Simulation summary

Q: What does r²SCAN+SOC give for Pb6SnS7 (Immm, No. 71)?
A: The computed gap between the highest occupied and lowest unoccupied levels is 0.000 eV.

Task: estimate the HSE06+D3(BJ) result for As_Te in ordered InTe0.5Se0.5 (P-6m2, No. 187) (25% As).
Answer: computed gap between the highest occupied and lowest unoccupied levels 0.000 eV

Task: estimate the HSE03 result for In substituting for Ge in KGeH3 (P21/m) (1 in 6).
Answer: computed gap between the highest occupied and lowest unoccupied levels 0.992 eV, cell spin magnetic moment 1 μB and highest spin moment of any atom 0.038 μB

Task: estimate the r²SCAN+rVV10 result for Si_S in 2H-WS2 (P6_3/mmc, No. 194) (1 in 16) (remark: doubtful: the moment doesn't fit the electron count, so bands are partly filled on this k-mesh).
Answer: computed gap between the highest occupied and lowest unoccupied levels 0.000 eV

Task: estimate the BEEF-vdW result for Bi12O6GeS11 (Cmm2, No. 35).
Answer: computed gap between the highest occupied and lowest unoccupied levels 0.164 eV

Task: estimate the LDA result for neutral v_B in InAl2BAs4 (R3m, No. 160) (32-atom cell).
Answer: computed gap between the highest occupied and lowest unoccupied levels 0.000 eV

Task: estimate the DD-RSH-CAM result for Pb_Si in MgSiO3 post-perovskite (Cmcm, No. 63) (25% Pb).
Answer: computed gap between the highest occupied and lowest unoccupied levels 4.434 eV

Task: estimate the HSE12s result for ordered CdSnAs0.5Sb1.5 (C2, No. 5).
Answer: computed gap between the highest occupied and lowest unoccupied levels 0.121 eV

Q: What does r²SCAN+D4 give for Al6C3N2 (R-3m, No. 166)?
A: The computed gap between the highest occupied and lowest unoccupied levels is 0.027 eV.

Q: What does DD-PBE0 give for Ga substituting for Si in AgAlSiO4 (I-4) (1 in 5)?
A: The computed gap between the highest occupied and lowest unoccupied levels is 0.000 eV, the cell spin magnetic moment is 1 μB and the highest spin moment of any atom is 0.118 μB.

Task: estimate the PBE0-1/3 result for neutral v_Sn (6-fold site) in SnCl2 (C2/m, No. 12) (27-atom cell).
Answer: computed gap between the highest occupied and lowest unoccupied levels 3.306 eV

Task: estimate the SCAN0 result for neutral Mn_Sn in ZnMn2SnO6 (R3, No. 146) (40-atom cell).
Answer: computed gap between the highest occupied and lowest unoccupied levels 2.316 eV, cell spin magnetic moment 35 μB and highest spin moment of any atom 4.531 μB

Task: estimate the optB88-vdW result for Ag_Cd (site 1 of 2) in Ba2Cd2Sb3 (C2/m, No. 12) (25% Ag).
Answer: computed gap between the highest occupied and lowest unoccupied levels 0.000 eV

Q: What does HSE06 give for Ag_Zn (site 1 of 2) in Mg3Cd2Zn2O7 (Cm, No. 8) (1 in 6)?
A: The computed gap between the highest occupied and lowest unoccupied levels is 1.164 eV, the cell spin magnetic moment is 1 μB and the highest spin moment of any atom is 0.391 μB.

Task: estimate the PBEsol result for neutral v_Al in CuAlF6 (R-3, No. 148) (32-atom cell).
Answer: computed gap between the highest occupied and lowest unoccupied levels 0.000 eV

Task: estimate the revTPSS result for Cl substituting for Se (site 1 of 2) in Li2BaSiSSe3 (Cm) (1 in 12).
Answer: computed gap between the highest occupied and lowest unoccupied levels 0.771 eV